Calculated properties

compound  space group  theory  result  measured
K14Ba2O9  P-3  r²SCAN  number of 3p electrons per potassium atom in filled states 6.0; barycentre of the filled part of the K 3p band referenced to the valence band edge Ev -13.44 eV; number of 5p electrons per barium atom in filled states 5.9; barycentre of the filled part of the Ba 5p band referenced to the valence band edge Ev -10.72 eV; number of 2p electrons per oxygen atom in filled states 5.4; barycentre of the filled part of the O 2p band referenced to the valence band edge Ev -0.48 eV  -
Ca2Zn5Ga3  #72  r²SCAN  reflectivity at 450 nm 54 %; reflectivity at 550 nm 53 %; reflectivity at 633 nm 57 %; reflectivity at 650 nm 59 %  -
K2NaGaP2  #72  r2SCAN + SOC  spin-orbit-induced spin splitting in the valence band 0.00 meV; spin-splitting parameter α of the valence band 0.00 eV Å; conduction-band spin splitting 0.00 meV; conduction-band spin-splitting constant α 0.00 eV Å  -
Sr2PtP  #11  r2SCAN+rVV10  unscreened Drude plasma energy 2.36 eV; minimum principal-axis bare plasma energy ħω_p,min 1.41 eV; position of the lowest plasmon resonance 12.38 eV; absorptance averaged over the solar spectrum in the opaque limit 63 %; VLT (10 nm film) 34 %; hyperbolic bandwidth 0.00 eV  -
Ba4Pa3VO12  #229  r²SCAN  atomic volume 17 Å³/atom  -
Cs2NaIrF6  #166  r2SCAN shifted to the HSE06 gap + SOC  static index of refraction (electronic only) 1.57; optical permittivity ε_opt 2.45; RI at 589 nm 1.58; Δn (long-wavelength limit) 0.003; optical anisotropy Δn (589 nm) 0.003; Abbe number Vd 75  -
Co3AuAl4  #123  r²SCAN  atomic volume 13 Å³/atom  -
SrGeN2  #15  r²SCAN  modulus of rigidity (G) 73.0 GPa; elastic modulus (E) 183 GPa; transverse contraction ratio 0.25; density 5.53 g/cm3; B 124 GPa; universal anisotropy factor AU 0.48  -
Ag2Zn2Ga  #15  r²SCAN  hyperbolic bandwidth 0.00 eV; mean ε2 over 800–2500 nm (interband only, no Drude term) 30  -
TlPt3O4  Fm-3m  r2SCAN shifted to the HSE06 gap + SOC  static index of refraction (electronic only) 3.14; optical permittivity ε_opt 9.89; RI at 589 nm 3.79; threshold energy for direct absorption of 1 per micrometer 1.73 eV; calculated onset energy in excess of the band gap Eg 0.20 eV; threshold energy for direct absorption of 10 per micrometer 2.41 eV  -
Ti8Al2C3N3  #164  r²SCAN  Im ε_inter at ħω = 3 eV 14; Im ε_inter at ħω = 5 eV 11  -
ZnSe  #186  r²SCAN  bulk modulus 65 GPa  ZnSe (zincblende, F-43m): bulk modulus = 62 GPa (ultrasonic)
ZnCo2Cl6  #15  HSE06  calculated electronic band gap 4.5 eV  -
ordered W0.5Mo0.5  #227  r²SCAN  modulus of rigidity (G) 142 GPa; elastic modulus (E) 367 GPa; transverse contraction ratio 0.29; density 14.7 g/cm3; B 297 GPa; universal anisotropy factor AU 0.13  -
Pd8Au2Te  Immm  r²SCAN  unscreened Drude plasma energy 4.07 eV; minimum principal-axis bare plasma energy ħω_p,min 3.56 eV; −Re(ε)/Im(ε) at a wavelength of 633 nm 0.46; absorptance averaged over the solar spectrum in the opaque limit 35 %; VLT (10 nm film) 28 %; hyperbolic bandwidth 0.00 eV  -
Rb2PdCl2F4  #139  HSE06  calculated smallest direct gap 2.87 eV; calculated band-gap energy (incl. SOC) 2.81 eV  -
K2NaAsCl6  #148  r2SCAN+rVV10  electron density-of-states effective mass 2.0 mₑ; NC (300 K) 6.8e+19 cm⁻³; energy distance from the lowest conduction band to the next 0.44 eV; effective mass (holes) 4.2 mₑ; density-of-states mass md* for holes 9.5 mₑ; effective density of states in the valence band at 300 K 7.3e+20 cm⁻³  -
Y9Mg4Ir  #194  r²SCAN  enthalpy of formation -0.3 eV/atom  -
La2PdAu3Ge4  #115  r²SCAN  Vzz(La) 3.37 ×10²¹ V/m²; η of the EFG at La 0.31; La quadrupolar coupling constant CQ (absolute value) 16.8 MHz; highest La NQR frequency 3.56 MHz; Vzz(Pd) -1.97 ×10²¹ V/m²; η of the EFG at Pd 0.00  -
YIrAl4  #51  r²SCAN  reflectivity at 450 nm 55 %; reflectivity at 550 nm 60 %; reflectivity at 633 nm 60 %; reflectivity at 650 nm 60 %  -
CeRh  Cmcm  r²SCAN  Im ε_inter at ħω = 0.5 eV 42; Im ε_inter at ħω = 0.75 eV 37; Im ε_inter at ħω = 1 eV 37; Im ε_inter at ħω = 1.25 eV 33; Im ε_inter at ħω = 1.5 eV 29; Im ε_inter at ħω = 2 eV 24  -
Nb3S4  #164  r2SCAN+rVV10  enthalpy of formation -1.3 eV/atom  -
FeAgSn4  #140  r²SCAN  total magnetic moment per atom 0.0 μB/atom  -
TaVSe3  #12  r2SCAN+rVV10  mean Bader atomic volume of tantalum 14.2 Å³; mean Bader atomic volume of vanadium 10.5 Å³; mean Bader atomic volume of selenium 26.8 Å³  -